Simulation summary

- Cu<sub>2</sub>MgCl<sub>4</sub> (Aem2, orthorhombic), under 1 GPa: DFT-HSE06 calculated direct band gap 2.981 eV
- Lu<sub>2</sub>O<sub>3</sub> (Cmcm, orthorhombic), -3% (010) biaxial strain: WC calculated direct band gap 2.256 eV; vs measured: unstrained Lu2O3 (cubic, Ia-3): band gap = 5.8 eV
- SnGaF5 (Immm): optB88-vdW calculated direct band gap 4.053 eV
- CN<sub>6</sub>O (Pnma, orthorhombic), under 1 GPa: vdW-DF3-opt1 calculated direct band gap 3.459 eV
- ScInS<sub>2</sub> (P6<sub>3</sub>/mmc, hexagonal), +1% (10-10) biaxial strain: DFT-HSE06 calculated direct band gap 2.174 eV, harmonic mean of the directional hole effective masses 0.300 m_0, strain-induced change in total energy 1.569 meV per atom, average of the two in-plane principal stresses (tension taken as positive) 1.095 GPa
- C<sub>6</sub>H<sub>8</sub>Br<sub>2</sub>N<sub>2</sub>Ni (P2/c, monoclinic): rev-vdW-DF2 calculated direct band gap 0.762 eV
- In<sub>6</sub>N<sub>5</sub>As (P31m, trigonal): DFT-HSE06 calculated direct band gap 0.364 eV
- In2AlBN4 (Amm2): DFT-r2SCAN calculated direct band gap 0.940 eV
- K<sub>3</sub>AuGe<sub>4</sub> (Pmmn, orthorhombic): DFT-r2SCAN calculated direct band gap 1.074 eV
- CuAgGeS3 (Cm): HSEsol calculated direct band gap 0.581 eV
- Rb<sub>2</sub>TiBrCl<sub>5</sub> (I4mm, tetragonal), uniaxially strained by +2.25% along [110]: DFT-HSE06 calculated direct band gap 3.162 eV, strain-induced change in total energy 0.401 meV per atom, axial stress under uniaxial loading (tensile positive) 0.251 GPa
- Ge<sub>2</sub>S<sub>3</sub>H<sub>2</sub> (R-3, rhombohedral), +0.75% (0001) biaxial strain: MN12-SX calculated direct band gap 3.319 eV